DFT results

Q: What does HISS give for an O dangling bond (back-bonded to two Hf atoms) with added H near the amorphous HfO$_2$/monolayer WSe$_2$ interface (in the amorphous HfO$_2$, 1.2 Å away from interface 2) (remark: one site in one model; a lower structure may be missing; not checked against measurements)?
A: The passivation reaction energy (negative if exothermic) exchanging atoms with H2 molecules (Fermi level at mid-gap of monolayer WSe2) is -1.53 eV.

Task: estimate the r²SCAN+rVV10 result for N adatom on freestanding monolayer MoS$_2$ (adsorbate surface density 0.72 × 10¹⁸ m⁻²).
Answer: adsorbate net charge from Bader analysis -1.03 e, vacuum level shift upon adsorption 0.33 eV and magnitude of the net Hirshfeld spin moment on the adsorbate 0.64 μB

Task: estimate the r²SCAN result for wurtzite GaN co-doped with Zn (8.33% of cation sites) and Hf (8.33% of cation sites) ((0001) layer biaxially strained by 0%, one Ga$_{40}$Zn$_4$Hf$_4$N$_{48}$ quasirandom cell, no configurational averaging) (remark: not checked against measurements).
Answer: κ$_⊥$ (static, perpendicular to c, fixed strain) 10.19 and ε$_{33}$^S (static) 12.50

Q: What does r²SCAN give for an O atom (bonded to 4 Zn; 3.37 Å from the defect) at an O vacancy (charge +2; the missing O was bonded to 4 Zn; nearest metals Zn at 1.9 Å, Zn at 2.0 Å, Zn at 2.1 Å, Zn at 2.5 Å and Zn at 2.9 Å) in amorphous indium-zinc oxide (1:5 In:Zn) (remark: such values missed their lab check; a learned potential made the glass)?
A: The NQCC C_Q for ¹⁷O is 2.78 MHz and the EFG asymmetry parameter η is 0.61.

Task: estimate the RPBE//r²SCAN+rVV10 result for the reaction SiH2Cl2 → SiH2Cl* + Cl* (dissociative adsorption) on bare Ru(0001) (1.01 nm² cell) (remark: not checked against measurements; other bonds change too).
Answer: energy of reaction, from isolated reactants to product -2.27 eV

Task: estimate the harmonic transition-state theory on RPBE//rev-vdW-DF2 result for the dissociation of adsorbed OSiO into adsorbed SiO and O on the Al/Ni-terminated NiAl(110) surface.
Answer: base-10 logarithm of the forward reaction rate constant in s⁻¹ at 200 °C 1.7, base-10 logarithm of the forward reaction rate constant in s⁻¹ at 300 °C 3.7, base-10 logarithm of the forward reaction rate constant in s⁻¹ at 400 °C 5.1 and log10 of the reverse reaction rate per site in s⁻¹ at unit coverages and 300 °C 11.4

Q: What does scalar-relativistic LDA give for a neutral Rb atom interacting with a neutral I atom in vacuum (lowest state found, referenced to the free atoms) (remark: not checked against measurements)?
A: The pair potential V(r) at r = 2.2 Å is 1.163 eV, the pair potential V(r) at r = 2.4 Å is -1.495 eV and the pair potential V(r) at r = 2.6 Å is -2.881 eV.

Task: estimate the transition-state theory on PBEsol with r²SCAN+rVV10's prefactor result for a single Ir adatom at a B step (with a triangular microfacet), with Sn in every second site of its edge, of Ir(111) (remark: the same calculation in r2SCAN+rVV10 missed its lab check on barriers; the adatom is metastable, as it's lower once it enters or rearranges the surface; the added element's arrangement is assumed; the prefactor is assumed, and may be tenfold off).
Answer: rate constant k(25 °C) per path for descent of the step by the exchange mechanism 1.3e+07 s⁻¹, rate constant k(100 °C) per path for descent of the step by the exchange mechanism 1.4e+08 s⁻¹, rate constant k(250 °C) per path for descent of the step by the exchange mechanism 2.2e+09 s⁻¹ and rate constant k(400 °C) per path for descent of the step by the exchange mechanism 1e+10 s⁻¹

Q: What does HSE06 give for an arsenic dopant on a silicon site (As$_\text{Si}$) in beta-silicon nitride (net magnetization 1 μB (q = 0), 0 μB (q = -1), metastable geometry for q = 0) (remark: it has rearranged away from the named sites; one charge is never the lowest (negative U))?
A: The mass-weighted displacement ΔQ between charge states 0 and -1 is 1.06 amu^½ Å and the largest atomic displacement between the 0 and -1 charge states is 0.11 Å.

Task: estimate the r²SCAN result for Si on the Ti sublattice at the (113) twin in C54 TiSi$_2$ (2.79 solute atoms per nm², axes named a < b < c).
Answer: smallest distance between two Si atoms 2.51 Å, minimum Si–Ti separation 2.64 Å, Bader charge q$_B$ of the Si impurity -0.28 e and Δδ$_n$ (normal expansion, relative to clean GB) -0.04 Å

Task: estimate the ωB97X-D3(BJ) result for the gas-phase reaction MoOF4 + B(OH)(OSiH3)2 → MoO(OB(OSiH3)2)F3 + HF (second reactant: a molecular model of boron's hydroxyl; surface modeled: silica) (remark: the new group bends back onto the metal, which a surface may not allow).
Answer: reaction entropy ΔS$_r$ (298 K, 1 bar) -31.8 J/(mol K) and zero-point energy difference (products minus reactants) -8.2 kJ/mol

Q: What does rev-vdW-DF2 give for NH2 adsorbed on bare Pd(111) (coverage 0.95 per nm², intact)?
A: The shortest N(adsorbate)-Pd(surface) bond length is 2.05 Å.

Q: What does RPBE//rev-vdW-DF2 give for an adlayer of atomic P on Al-terminated RuAl(100) (1.07 nm² cell) (remark: not checked against measurements; at best metastable in rev-vdW-DF2)?
A: The integral formation energy per adsorbate at 14.9 nm⁻², PH$_3$(g)/H$_2$(g) references is -0.03 eV.

Task: estimate the rev-vdW-DF2//r²SCAN+rVV10 result for MoO2Cl2 adsorbed on a full inhibitor layer of butanethiol (bound by BuSH + OH* → C4H9S* + H2O; 3.1 per nm²) on amorphous Ta$_2$O$_5$ surface with an OH density of 4.7 nm⁻² (1.27 nm² surface unit cell) (remark: not checked against measurements; includes a rearrangement of the surface; one patch of a glass that a learned potential made; the slab has a lower form).
Answer: adsorption energy for molecular (undissociated) adsorption, negative if favorable -0.74 eV

Task: estimate the r²SCAN result for a germanium dopant on a gallium site (Ge$_\text{Ga}$) in β-gallium oxide in C2/m, No. 12 (charge +1, on the Ga site with 4 O at 1.84 to 1.87 Å, atom: O with 1 Ge at 1.78 Å and 3 Ga at 2.06 to 2.18 Å, 1.8 Å from the defect).
Answer: QTAIM atomic charge of O in the ground state -1.30 e and defect-induced change in the Bader charge on oxygen 0.01 e

Q: What does rev-vdW-DF2//r²SCAN+rVV10 give for the reaction Mg(C5H5)2(g) + H* → MgC5H5* + C5H6(g) (exchange with a surface group; the molecule's C atom bonds to the surface group's H atom, and the rest of the molecule stays on the surface) at a surface Al atom on H-covered AlN(0001) (H on three top atoms in four, 1.00 nm² cell) (remark: not checked against measurements; other bonds change too)?
A: The effective energy barrier including the desorption step (largest climb from any state to any later state) is 3.34 eV.

Q: What does r²SCAN+rVV10 give for CoCp(CO)2 adsorbed on hydroxylated α-Al2O3(0001), with 15.3 bridging OH per nm² (0.73 intact molecules per nm²) (remark: not checked against measurements)?
A: The energy of adsorption, negative when adsorption is favorable is -0.83 eV.

Task: estimate the ωB97M-V//ωB97X-D3(BJ) result for the gas-phase dissociation AlHMeCl⁺ → AlHCl + CH3⁺ (remark: not checked against measurements).
Answer: dissociation energy at 0 K 3.50 eV

Q: What does rev-vdW-DF2 give for CN(ads) on Mo(111) (1.2 nm² surface supercell)?
A: The Φ(θ = 0.8 nm⁻²) is 4.31 eV, the Bader net charge per adsorbed species (mean) at 0.8/nm² is -1.61 e, the Φ(θ = 3.3 nm⁻²) is 4.42 eV, the Bader net charge per adsorbed species (mean) at 3.3/nm² is -1.66 e, the Φ(θ = 5.8 nm⁻²) is 4.59 eV and the Bader net charge per adsorbed species (mean) at 5.8/nm² is -1.58 e.

Q: What does r²SCAN ΔSCF on r²SCAN+rVV10 geometries give for a Cl atom (bonded to Si, and to Ga of the surface) of intact adsorbed SiHCl3 on pristine surface of amorphous InGaZnO$_4$ (adsorbed at a surface density of 0.86 × 10¹⁴ per cm²) (remark: its lab check passed, but had no case like this; one small patch, and a learned potential made the glass; partly dissociated, with a bond stretched by over 18%; at best metastable, as a reacted form is lower)?
A: The Cl 2p3/2 binding energy (referenced to the vacuum level of the adsorbate-free surface, calibrated to one measured line) is 205.23 eV.

Q: What does r²SCAN give for the oxygen–hydrogen complex (O$_\text{i}$–H$_\text{i}$) in quartz (silica) in P3$_2$21, No. 154 (net magnetization 1 μB (q = 0), 0 μB (q = -1), metastable geometry for q = -1) (remark: from an extrapolated curve; such barriers missed their lab check, and real ones can be far lower)?
A: The height of the crossing point above the initial-state minimum in the configuration coordinate diagram, hole capture at q = -1 is 0.17 eV.

Task: estimate the ωB97M-V//ωB97X-D3(BJ) result for the gas-phase reaction CoBr$_3$⁻ → CoBr$_2$⁻ + Br (remark: not checked against measurements; unsure, as CCSD(T) disagrees).
Answer: dissociation energy at 0 K 3.01 eV

Task: estimate the r²SCAN+rVV10 result for t-phase HfO$_2$ (P42/nmc) with 9.38% Sr (cation-site basis) and 4.69% compensating O vacancies (O-site basis) (relaxed lattice parameters and positions (zero stress), one Hf$_{29}$Sr$_3$O$_{61}$ SQS, no configurational averaging) (remark: the tetragonal cell is distorted, and is tetragonal only on average).
Answer: mean BEC of Sr 2.59 e, mean BEC of Hf 5.15 e and mean BEC of O -2.58 e

Task: estimate the r²SCAN result for Te on O's site in monoclinic HfO2 in P21/c (charge 0, on the O site with 3 Hf at 2.04 to 2.14 Å) (remark: such values missed their lab check).
Answer: O 1s binding energy shift relative to defect-free bulk in the initial-state approximation (single atom 4.5 Å from the defect centre) 0.23 eV

Q: What does rev-vdW-DF2 give for surface decomposition of CH$_3$NH* to CH$_2$NH* + H* on the Si termination of Mo$_5$Si$_3$(110)?
A: The TS C···H distance (bond cleavage) is 1.62 Å, the absolute value of the transition-state imaginary frequency, frozen slab is 843 1/cm, the net Bader charge on the adsorbate in the activated complex is -0.56 e and the change in forward activation energy on including zero-point energy is -0.17 eV.

Task: estimate the ωB97X-D3(BJ) result for gaseous Ti(iPr)Cl3⁺ (doublet, cation of: trichloro(isopropyl)titanium).
Answer: Hirshfeld charge of the titanium atom 0.50 e, total Hirshfeld charge of the CH(CH₃)₂ moiety 0.55 e, Hirshfeld charge on each Cl atom -0.01 e, Hirshfeld N$_α$ − N$_β$ for the Ti atom 0.30, Hirshfeld spin population on the isopropyl ligand 0.71 and spin population (Hirshfeld) of each chlorine atom -0.01

Task: estimate the r²SCAN result for the ISF lying in the (111) plane of silicon carbide in F-43m, No. 216 (free-hole density of 10×10²⁰ /cm³) (remark: not checked against measurements).
Answer: fault energy per unit area 8.2 mJ/m²

Task: estimate the scalar-relativistic Hartree-Fock result for a neutral Kr atom interacting with a neutral Cd atom in vacuum (lowest state found, referenced to the free atoms) (remark: not checked against measurements).
Answer: pair potential V(r) at r = 3.5 Å 0.167 eV

Q: What does r²SCAN give for an O atom (bonded to 3 In and 1 Ga; 2.62 Å from the defect) at interstitial H (charge -1; as H on metal; nearest metals In at 1.9 Å, In at 2.0 Å, Zn at 3.1 Å, Zn at 3.2 Å and In at 3.3 Å) in amorphous oxide with a metal composition of In:Ga:Zn = 2:1:2 (remark: such values missed their lab check; a learned potential made the glass; the structure isn't a minimum in HSE06; usually not the lowest form at this charge)?
A: The NQCC C_Q for ¹⁷O is 1.62 MHz and the EFG asymmetry parameter η is 0.61.

Q: What does PBEsol + non-self-consistent spin-orbit coupling on rescaled r²SCAN geometries give for a freestanding 2.95-nm-thick (110)-oriented thin film of rhodium aluminide in Pm-3m, No. 221 (14-monolayer film, J ∥ [001], 300 K) (remark: not checked against measurements)?
A: The Sharvin conductance per unit width with E$_F$ shifted by -0.2 eV is 17.4 G₀/nm, the Sharvin conductance per unit width with E$_F$ shifted by -0.1 eV is 18.1 G₀/nm, the Sharvin conductance per unit width with E$_F$ shifted by +0.1 eV is 19.8 G₀/nm and the Sharvin conductance per unit width with E$_F$ shifted by +0.2 eV is 21.7 G₀/nm.

Task: estimate the LAK on r²SCAN geometries result for a Ga atom (neighbours O at 1.80, 1.83, 1.84 and 1.89 Å; nearest metal Zn at 2.69 Å; 7.51 Å from the defect) at an O vacancy holding one H (charge 0; as H on metal; the missing O was bonded to 1 Ga and 3 Zn; nearest metals Ga at 1.7 Å, Zn at 2.2 Å, Zn at 2.3 Å, Zn at 2.7 Å and Zn at 3.3 Å) in amorphous gallium-zinc oxide (1:5 Ga:Zn) (remark: not checked against measurements; a learned potential made the glass; it may ionize in a larger cell; the isotropic part lacks core polarization; this form is never the stable one in HSE06).
Answer: A$_{iso}$(⁶⁹Ga) 48.1 MHz, principal ⁶⁹Ga hyperfine coupling constant of smallest magnitude 46.0 MHz, principal value of A(⁶⁹Ga) with the second-largest magnitude 46.1 MHz and largest-magnitude ⁶⁹Ga A-tensor principal component 52.3 MHz

Task: estimate the rev-vdW-DF2 result for O in place of one Ti atom 1.3 Å below the Al-terminated Al3Ti(110) surface (O relaxes off the site) (remark: this method missed its lab check on pure metals; metastable, as the impurity lies lower away from the site).
Answer: ΔE for host + H$_2$O(g) → host with O replacing one Ti + H$_2$(g) + Ti(s) 0.60 eV and energy of segregation from the corresponding site 4.0 Å deep to this site (negative if favorable) -0.56 eV